First-principles data

- gaseous OsI3⁻, quintet, anion of: osmium triiodide: ωB97X-D3(BJ) ω_1 (harmonic, 6 modes in ascending order) 31 cm-1, ω_2 (harmonic, 6 modes in ascending order) 32 cm-1, ω_3 (harmonic, 6 modes in ascending order) 51 cm-1, ω_4 (harmonic, 6 modes in ascending order) 154 cm-1, ω_5 (harmonic, 6 modes in ascending order) 194 cm-1, ω_6 (harmonic, 6 modes in ascending order) 194 cm-1
- clean Si(111)-2×2 with adatoms, band of the bend of SiH bonded to four Si (2 modes per cell) at the reacting site after the step SnH4(g) → SnH3* + H* (at an adatom and the nearest rest atom (bare Si and bare Si)), 1.5 nm² cell: rev-vdW-DF2 (remark: the product may have lower forms) intensity-weighted band center in the harmonic approximation 542 cm-1